formula  space group  system  functional  remark  result
amorphous In-Ga-O with In:Ga = 1:1  -  Ga atom (bonded to 5 O; 2.91 Å from the defect) at interstitial H (charge -1; as a hydroxyl; nearest metals Ga at 2.5 Å, In at 2.5 Å, In at 2.7 Å, In at 2.7 Å and In at 2.8 Å)  HSE06 on r²SCAN geometries  such values missed their lab check; a learned potential made the glass; it may ionize in a larger cell; metals trap two of the electrons, and in HSE06 such forms are almost never as stable as charge +1; includes a lasting rearrangement of the glass  C_Q(⁷¹Ga) -16.5 MHz
bixbyite In2O3  Ia-3  Sn on In's site next to a vacancy of In, on the In site with 6 O neighbours at a mean 2.18 Å and the In site with 6 O neighbours at a mean 2.19 Å, net spin 1 μB at charge +1 and 0 μB at charge 0  DD-r²SCAN  one charge is never the lowest (negative U)  (0/+1) charge transition level above the VBM 2.35 eV; (0/+1) charge transition level below the CBM 1.16 eV
initially bare cubic TaN(100), then modified (added F: 1.3 per nm²)  -  recoil ejection of F from the surface, kick along the outward normal to the F atom, which has 1 F-Ta bond to the surface and is outermost, 0.77 nm² cell at 0 K  r²SCAN molecular dynamics  not checked against measurements; the fragment may still share charge with the slab where its flight was stopped  threshold recoil energy E_th 6.11 eV; ratio of threshold recoil energy to frozen-atom removal energy 0.99
HfO2  -  recoiling O atom, monoclinic baddeleyite structure, axes a < b < c, β = 99°, bonded to 3 Hf, 192-atom cell at 0 K, kicked along [0.28 -0.91 -1], 45° from pointing at a bonded neighbour, on a line that passes 0.3 Å from the O atom 2.5 Å ahead, one trajectory after a recoil of 39.1 eV  DFT-r2SCAN  not checked against measurements; the pseudopotentials are a few % off in the closest collision  highest potential energy of any trajectory frame, referenced to the ideal crystal 28.82 eV
a free-standing (011) film of 8 cation layers cut from polar orthorhombic (Pca21) Hf0.5Zr0.5O2  -  polar axis c, Hf and Zr in alternate planes, at +1.5% biaxial strain, bare  LDA on r²SCAN+rVV10 geometries  not checked against measurements; it may have no barrier to the lower form; only metastable  E_vac(P+ face) − E_vac(P− face) -1.48 eV
amorphous In-Ga-O with In:Ga = 1:2  -  Ga atom (bonded to 4 O; 3.78 Å from the defect) at interstitial H (charge +1; as a hydroxyl; nearest metals Ga at 2.2 Å, Ga at 2.4 Å, Ga at 2.5 Å, In at 2.9 Å and Ga at 3.3 Å)  DFT-r2SCAN  not checked against measurements; a learned potential made the glass; without the cell's charged background, about 0.2 eV higher per unit of positive charge; with the core hole its sign may differ  initial-state ΔBE(Ga 1s) vs. the Ga mean in the defect-free film -0.15 eV; defect-induced initial-state shift in the Ga 1s binding energy of the same atom 0.06 eV
alpha-quartz O2Si  P3_221  N at the O position complexed with H at an interstitial site, net spin 1 μB at charge -1 and 0 μB at charge -2, in a metastable form at charge -2  DD-r²SCAN  one charge is never the lowest (negative U); the pair isn't bound at some charges  configuration coordinate displacement ΔQ for the -1/-2 transition 5.60 amu^½ Å; max. atomic displacement, -1/-2 0.85 Å
NF3 on chlorinated rutile TiO2(110) (2.6 terminal Cl and 2.6 bridging Cl per nm²)  -  coverage 0.87 per nm², intact  HSE06-D3//r²SCAN+rVV10  not checked against measurements; depends on the slab's thickness  adsorption energy E_ads (negative = exothermic) -0.30 eV
Ta occupying Ru sites at the coincidence-lattice interface of RuAl(110) against Ti-terminated TiN(111)  -  most stable site, one solute atom per 1.64 nm², matched at 13:21 surface cells, rotated by 11.3°, TiN strained by 1.7% and -1.2%  DFT-r2SCAN  an idealized interface, with no sites tried inside the TiN  smallest Ta-Ru spacing around the Ta solute 2.58 Å; smallest Ta-Al spacing around the Ta solute 2.69 Å; Bader partial charge of the Ta impurity atom 0.73 e; Voronoi volume of the Ta solute 14.6 Å³
near-interface oxygen vacancy in a-ZrO2/a-SiO2  -  0.3 Å into the amorphous SiO2 from interface 2, at a site bonded to 1 Si + 2 Zr, Fermi level at the VBM of amorphous ZrO2, against O2 molecules  HISS  one site in one model; includes a wider rearrangement of the stack; not checked against measurements  ΔE_f, charge state +2 -3.50 eV
zinc-blende GaP  F-43m  Ti on Ga's site, net spin 0 μB at charge +1 and 1 μB at charge 0  DFT-r2SCAN  -  configuration coordinate displacement ΔQ for the +1/0 transition 1.07 amu^½ Å; max. atomic displacement, +1/0 0.04 Å
clean InP(110) slab  -  intact adsorbed SiMe3(NHSiMe3), coverage 0.68 per nm²  r²SCAN on r²SCAN+rVV10 geometries  -  ΔE_vac relative to the adsorbate-free surface -0.87 eV
FeCl2(10-14) surface  -  reaction Fe(en)* + 2 Cl* → Fe vacancy + FeCl2(en)(g) (en = ethylenediamine) at a top Fe atom (originally bonded to 5 Cl), 1.50 nm² cell  rev-vdW-DF2//r²SCAN+rVV10  not checked against measurements; includes a rearrangement of the surface; its electronic state is in doubt; the vacancy's form may be peculiar to r2SCAN+rVV10  E_des(etch product) 1.24 eV
SiHCl3 adsorbed on hydroxylated wurtzite ZnO(0001) with 5.6 bridging OH per nm²  -  coverage 0.92 per nm², reacted: split into SiHCl2 (on O) and Cl (on Zn), 1 Si-Cl bond opened  RPBE-D3//r²SCAN+rVV10  not checked against measurements; the slab has an unscreened polarization field; other products may be lower  adsorption energy of the reacted state relative to the gas-phase molecule (negative if exothermic) -3.11 eV
AlH(CH3)2* → AlH(CH3)* + CH3* on Al-terminated RuAl(100) with 11.2 CO nm⁻² preadsorbed  -  1.07 nm² cell  harmonic transition-state theory on r²SCAN+rVV10//rev-vdW-DF2  the same calculation in rev-vdW-DF2 missed its lab check on clean surfaces' barriers; the layer rearranges into a higher form than its reference, and a lower one may exist; the barrier may be too low, as DFT didn't follow the whole path  common logarithm of the reaction probability per surface collision from the gas phase at 300 °C, layer blocking not included -17.5
a single Ti adatom at a close-packed step of Pt(100)  -  -  r²SCAN+rVV10  the adatom is metastable, as it's lower once it enters or rearranges the surface; the program warned about an electronic state  step-foot site energy referenced to the terrace -0.346 eV